{"formula": "Ni₃Al", "sg": "No. 221", "case": "one Br atom captured by the Ni monovacancy", "xc": "RPBE on rescaled r2SCAN geometries", "remark": "not checked against measurements; run without spin, though r2SCAN would give the crystal moments; the small cell strains the interstitial, raising its energy", "log10 of the vacancy-to-host-atom ratio at which half of the bromine is trapped at 100 °C": -57.3, "log10 of the vacancy-to-host-atom ratio at which half of the bromine is trapped at 400 °C": -32.1, "log10 of the vacancy-to-host-atom ratio at which half of the bromine is trapped at 800 °C": -20.5}